Compound, Symmetry, Case, Theory, Remark, Result
dittmarite-type KH₂MnPO₅, -, "(100)-oriented surface, 11.3 Å thick", LDA+U, not the ground state; doubtful: it includes the strain energy of another functional's geometry, surface energy 0.71 J/m2
Pd₅Rh, P4/mmm, -, SevenNet-l3i5 (machine-learned potential), -, formation energy 0.02 eV/atom
ThCaLi₂Te₄, P2/m, "neutral interstitial Cu atom (Cuᵢ), pure-element reservoirs, 32-atom supercell", DFT (r2SCAN), -, formation energy 1.01 eV
ThPbI6, P-31c, -, DFT (r2SCAN), -, volume 46.4 Å³/atom
CoGa5, I4/mcm, "neutral Ga vacancy (9-fold site), 24-atom cell, Co-rich", PET-OMat-S (machine-learned potential), -, formation energy 0.39 eV
Cs4RbCuSb2, R-3m, "neutral Cu-on-Sb antisite, 32-atom cell, from the pure elements", DFT (LDA), doubtful: it includes the strain energy of another functional's geometry, formation energy 3.79 eV
Fe₄TaHf, F4̄3m, "neutral Ta vacancy defect (VTa), 24-site supercell", PBEsol+DMFT, -, largest lasting moment of a d shell in the paramagnet 0.976 μB; largest instantaneous moment of a d shell 2.042 μB
Hf2ZrTiN4, P4mm, -, DFT (r2SCAN), -, density of states within about 0.4 eV of the Fermi level 0.356 states/eV per atom
Ga2PSb, C2/m, -, DFT (r2SCAN), -, computed band gap 0.00 eV
cotunnite HfO₂, Pnma, "Gd replacing Hf (GdHf), 25% Gd doping", DFT (r2SCAN), -, net spin moment of the cell 6 μB; largest spin moment on one atom 6.735 μB
rock-salt MgO, -, "Sn replacing Mg (SnMg), 1 of 16 replaced", LAK, doubtful: it includes the strain energy of another functional's geometry, substitution energy 7.55 eV
TaHf₂Se₄Te₂, P3m1, "neutral Se vacancy defect (VSe) (site 2 of 4), pure-element reservoirs, 36-atom supercell", r²SCAN+D3(BJ), -, formation energy 4.34 eV
Nb5Te4, I4/m, "(101) surface, 13.7 Å film", DFT (LDA), -, work function 4.00 eV
wurtz-kesterite SnCoLi₂S₄, -, "Zn replacing Li (ZnLi) (site 2 of 2), 1 of 8 replaced", DFT (LDA), -, net spin moment of the cell 11 μB; largest spin moment on one atom 2.164 μB
Ba2HfSe4, I4/mmm, "(100) surface, 12.8 Å film", BEEF-vdW, -, electron affinity 3.88 eV
PtAg, -, "(110) film, about 8 Å thick ({100} on the underlying cubic axes)", hybrid DFT (HSE06), -, computed band gap 0.00 eV
ZrSc₂O, P6₃/mmc, "(101̄0)-oriented surface, 13.6 Å thick", DFT (PBEsol), -, work function 3.05 eV
KCs₂I₃, P3̄m1, "(101̄0)-oriented surface, 13.6 Å thick", DFT (PBEsol), -, ionization energy 5.34 eV
Cr₃Sr₄O₁₀, I4/mmm, "N replacing O (NO) (site 2 of 4), 10% N doping", optPBE-vdW, not the ground state, density of states within about 0.4 eV of the Fermi level 0.372 states/eV per atom; spin polarisation near the Fermi level 89.16 %; net spin moment of the cell 4.953 μB; largest spin moment on one atom 2.025 μB
MnScO₃, P2₁/c, "S replacing O (SO) (site 1 of 3), 1 of 24 replaced", PBEsol+DMFT, not the ground state, largest lasting moment of a d shell in the paramagnet 3.922 μB; largest instantaneous moment of a d shell 4.019 μB
PbSn₂NbTi₂Zr₃, Amm2, -, LAK, doubtful: it includes the strain energy of another functional's geometry, formation energy -0.24 eV/atom
Sc6RuGe2, P-62m, "(10-10) surface, 6.2 Å film", DFT (PBEsol), -, surface energy 1.39 J/m2
NiIrSr₂O₆, I4/m, "(100)-oriented surface, 5.5 Å thick", DFT (LDA), -, net magnetic moment 0.24 μB/atom
CdHgTe2, Pnma, "(001) surface, 12.0 Å film", WC, doubtful: it includes the strain energy of another functional's geometry, surface energy 0.32 J/m2